Calculated properties

Calculations on monoclinic intermetallic Y$_{2}$RuZn$_{2}$ [C2/m, #12] with r2SCAN yield a states at the Fermi level of 0.72 per eV per atom. With r2SCAN, we obtain for rhombohedral intermetallic Sc$_{4}$Ir$_{2}$PdZn [R$\bar{3}$m, #166] a states at the Fermi level of 0.56 per eV per atom.